First-principles data

| Formula | Space group | Case | Theory | Remark | Result |
|---|---|---|---|---|---|
| erbium silver oxide (ErAgO2) | R-3m | - | DFT-r2SCAN | - | lattice thermal conductivity κ_a at room temperature from r2SCAN BTE calculations 12.16 W/m·K; κ_ph(300 K) parallel to b from the Peierls–Boltzmann equation at the r²SCAN level 12.16 W/m·K; c-axis κ_lat at room temperature from first-principles Boltzmann transport (r²SCAN) 14.20 W/m·K; Λ_50 at room temperature (phonon BTE, r2SCAN) 49.3 nm; mean κ_lat at room temperature with no phonon–isotope scattering (r2SCAN phonon BTE) 12.97 W/m·K; Γ_4ph/Γ_total of heat-carrying phonons at room temperature (r2SCAN, BTE) 25.9 % |
| MnTi2S6 | P-3m1 | - | HSE06 with independent particles, at long wavelengths | - | static birefringence Δn (HSE06, IPA) 0.787; n(0) (HSE06, IPA) 3.35 |
| ordered Mg0.5Zn0.5S | Pna21 | carriers: electrons | a model fitted to full electron-phonon transport (PBEsol, on bands fitted to HSE06's) | - | highest direction-averaged electron power factor (PF), modelled by a fit to full matrix elements 3.6 μW/(cm K²) |
| TiP-type ZrAs(10-10) surface | - | - | DFT-r2SCAN | - | specific surface energy 1.17 J m⁻² |
| eitelite Na2Mg(CO3)2(0001) surface | - | - | DFT-r2SCAN | - | specific surface energy 0.34 J m⁻² |
| aluminum titanium vanadium nitride (AlTi2V2N3) | P63/mmc | (10-10)-oriented surface | DFT-r2SCAN | - | specific surface energy 1.83 J m⁻² |
| A15 V3Pt | Pm-3n | (210) surface | DFT-r2SCAN | - | vacuum work function 4.30 eV |
| zirconium nitride (Zr5N2) | C2/c | (201)-oriented surface | DFT-r2SCAN | - | vacuum work function 2.93 eV |
| Zn3TeSe2 | Cc | - | DFT-HSE06 | - | theoretical E_g^dir 2.13 eV; theoretical electronic band gap E_g with SOC included 1.94 eV; volumetric mass density 5.33 g/cm³; E_hull (compound itself excluded from the hull) 15 meV/atom |
| chalcopyrite CuGaSe2 | - | - | a fit to the RPA's screening (on r2SCAN's bands) | - | inverse screening length 1.23 Å⁻¹ |
| dolomite CaMg(CO3)2 | - | - | DFT-HSE06 | - | theoretical band-gap energy 7.23 eV |
| nickel rhodium germanide (NiRhGe) | Pnma | (210)-oriented surface, nonmagnetic calculation | r2SCAN+rVV10 | - | vacuum work function 4.98 eV |
| ScFeGe2 | Pbam | - | DFT-r2SCAN | - | largest local moment 2.39 μ_B; magnetic polarization J 0.00 T; abs(P(E_F)) 0.00 %; energy by which FM order is favored over the best competing order -33 meV per magnetic atom |
| Sr6Nb2O11 | P1 | (-115) surface | r2SCAN+rVV10 | may be polar | specific surface energy 1.21 J m⁻² |
| Mg2Al2Se4S | P3m1 | - | an optimally tuned hybrid with spin-orbit coupling | - | theoretical band-gap energy 2.79 eV |
| Ga3SiCN3 | Pmn21 | - | an optimally tuned hybrid (PBE-based, with a spin-orbit correction) | - | theoretical direct–fundamental bandgap difference (optimally tuned hybrid functional) 0.00 eV |
| scandium aluminum silicide (Sc3AlSi2) | Cmcm | - | DFT-r2SCAN | - | volume per atom 19.0 Å^3/atom |
| intermetallic LiCu2Au8 | C2/m | - | r2SCAN+rVV10 | - | theoretical band-gap energy 0.00 eV |
| wurtzite-stannite Cu2ZnGeS4 | Pmn21 | temperature: 600, bands: hse06, carriers: holes, doping: 19 | phonons at Γ and the response to a field (r2SCAN) | - | ε_s (AMSET input) 9.8; effective energy of the polar optical phonons 36 meV |
| LaSc4Ag5 | P4/mmm | - | DFT-r2SCAN | - | phonon-limited resistivity at room temperature along the most conductive direction (r2SCAN, with any spin-orbit correction) 28.28 μΩ-cm |
| Li7W5O16 | P1 | - | r2SCAN+U+rVV10 | - | largest local moment 0.58 μ_B; magnetic polarization J 0.00 T |
| intermetallic TiNiZn3 | P4/nmm | - | DFT-r2SCAN | - | magnetic moment 0.00 Bohr magnetons per atom |
| intermetallic Co2MnSn | Fm-3m | - | r2SCAN+DMFT at 600 K with a fixed double counting, paramagnetic, with an assumed rate for phonons | - | DMFT-calculated specific electrical resistance at 600 K 176 μΩ-cm |
| Ag2HgSnSe2S2 | C2 | - | DFT-r2SCAN | - | volume per atom 26.3 Å^3/atom |